Task: estimate the EAM (force field) result for Cu6 Ni5 (C2/m, monoclinic).
Answer: shear modulus (Hill average) 63.25 GPa, Young's modulus (Hill average) 166.8 GPa, Poisson's ratio (Hill average) 0.319, longitudinal speed of sound in a polycrystal 5.192 km/s, transverse speed of sound in a polycrystal 2.679 km/s and elastic Debye temperature 395.0 K

Task: estimate the PET-OMat-S (machine-learned potential) result for V substituting for Ru in NbRu2Al (Fm-3m) (1 in 16).
Answer: substitution energy 1.34 eV